HSE06 ΔSCF on r2SCAN+rVV10 geometries run on clean m-HfO2(-111), F atom (bonded to Si, and to Hf of the surface; F-Si 1.68 Å, F-surface Hf 2.32 Å) of intact adsorbed SiF4, coverage 0.76 per nm² (remark: not checked against measurements; at best metastable, as a reacted form is lower) finished: F 1s core-level shift (CLS) from the line of F bound to Si in gas-phase SiF4 = -2.54 eV
rev-vdW-DF2//r2SCAN+rVV10 run on SiO2(101) (α-cristobalite, 4.9 single silanols/nm²), reaction O-W(NtBu)2(NMe2)* + H → O-W(NtBu)2* + HNMe2 (ligand's removal by a hydrogen atom; following O-H* + W(NtBu)2(NMe2)2 → O-W(NtBu)2(NMe2)* + HNMe2; the grafted W is bonded to one O of the surface), 1.63 nm² cell (remark: not checked against measurements; the surface has already gained unpaired spins) finished: energy change on reactant adsorption (adsorbed minus separated) = -0.93 eV